DFT results

An O atom (bonded to 3 In; 2.87 Å from the defect) at an O vacancy holding one H (charge +1; as H on metal; the missing O was bonded to 1 In, 1 Ga and 2 Zn; nearest metals Ga at 1.9 Å, Zn at 2.4 Å, Zn at 2.5 Å, In at 2.8 Å and Ga at 3.3 Å) in a-InGaZnO4 cooled at a rate of 270 × 10¹² K/s was studied in r²SCAN (remark: not checked against measurements; a learned potential made the glass; without the cell's charged background, about 0.2 eV higher per unit of positive charge; with the core hole its sign may differ), where its ΔEB(O 1s, initial state) with respect to the pristine-film O average equals -0.43 eV and its initial-state O 1s core-level binding energy shift relative to the same atom in the defect-free structure equals 0.20 eV.